First-principles data

Q: What does TPSS give for tetragonal Ag2Au2GeSb3 (P4/mmm, no. 123)?
A: The density of states N(E) averaged over approximately EF ± 0.4 eV is 0.480 states/eV per atom.

Q: What does hybrid DFT (HSE06) give for Au6Zn8Ga (R-3)?
A: The density of states N(E) averaged over approximately EF ± 0.4 eV is 0.225 states/eV per atom.

Task: estimate the HSEsol result for a neutral Rh-on-Mg antisite (12-fold site) in Mg2ZrRh (C2/m) (32-atom cell).
Answer: density of states N(E) averaged over approximately EF ± 0.4 eV 0.447 states/eV per atom

Task: estimate the hybrid DFT (HSE06) result for Li substituting for Ag in Pt6AgIn (P4/mmm) (1 in 4).
Answer: density of states N(E) averaged over approximately EF ± 0.4 eV 0.644 states/eV per atom